Within r2SCAN+rVV10, the (0001) RbK2Ag3Sb2 surface (space group #166) is found to have an E$_{vac}$ − E$_{VBM}$ of 3.0 eV.